{"formula": "Y2Sc3", "sg": "I4/mmm", "xc": "DFT-r2SCAN", "wavelength (dip in reflectance) [nm]": 400, "reflectance (dip in reflectance) [%]": 40}
{"formula": "Ga3Ni2Y", "sg": "P6/mmm", "xc": "DFT-r2SCAN", "wavelength (dip in reflectance) [nm]": 400, "reflectance (dip in reflectance) [%]": 39}
{"formula": "Cu2GeTe2Se", "sg": "Cmc21", "xc": "r²SCAN+rVV10", "wavelength (dip in reflectance) [nm]": 490, "reflectance (dip in reflectance) [%]": 30}
{"formula": "quaternary Heusler MnFeCoGa", "sg": "F-43m", "xc": "DFT-r2SCAN", "wavelength (dip in reflectance) [nm]": 450, "reflectance (dip in reflectance) [%]": 48}
{"formula": "Sc2HfCu3", "sg": "Cmmm", "xc": "DFT-r2SCAN", "wavelength (dip in reflectance) [nm]": 460, "reflectance (dip in reflectance) [%]": 33}
{"formula": "AlB2-type MgB2", "sg": "P6/mmm", "xc": "DFT-r2SCAN", "wavelength (dip in reflectance) [nm]": 480, "reflectance (dip in reflectance) [%]": 34}
{"formula": "CrPdAl2", "sg": "P4/mmm", "xc": "DFT-r2SCAN", "wavelength (dip in reflectance) [nm]": 530, "reflectance (dip in reflectance) [%]": 45}
{"formula": "Pd2IrMg3Y3", "sg": "P-62m", "xc": "DFT-r2SCAN", "wavelength (dip in reflectance) [nm]": 480, "reflectance (dip in reflectance) [%]": 43}
{"formula": "La6SbSe3S2", "sg": "C2/m", "xc": "r²SCAN+rVV10", "wavelength (dip in reflectance) [nm]": 620, "reflectance (dip in reflectance) [%]": 15}
{"formula": "CuPd2Sc", "sg": "Fm-3m", "xc": "DFT-r2SCAN", "wavelength (dip in reflectance) [nm]": 670, "reflectance (dip in reflectance) [%]": 40}
{"formula": "Sc2SbS", "sg": "Pnma", "xc": "DFT-r2SCAN", "wavelength (dip in reflectance) [nm]": 630, "reflectance (dip in reflectance) [%]": 32}
{"formula": "AcIrAsO", "sg": "P4/nmm", "xc": "DFT-r2SCAN", "wavelength (dip in reflectance) [nm]": 670, "reflectance (dip in reflectance) [%]": 27}
{"formula": "Ni2Ti4C", "sg": "Fd-3m", "xc": "DFT-r2SCAN", "wavelength (dip in reflectance) [nm]": 650, "reflectance (dip in reflectance) [%]": 44}
{"formula": "BiNd2", "sg": "I4/mmm", "xc": "r²SCAN+rVV10", "wavelength (dip in reflectance) [nm]": 650, "reflectance (dip in reflectance) [%]": 39}
{"formula": "BiY4Se3", "sg": "Cmmm", "xc": "r²SCAN+rVV10", "wavelength (dip in reflectance) [nm]": 510, "reflectance (dip in reflectance) [%]": 22}
{"formula": "BiNi2As", "sg": "Pbcm", "xc": "DFT-r2SCAN", "wavelength (dip in reflectance) [nm]": 450, "reflectance (dip in reflectance) [%]": 48}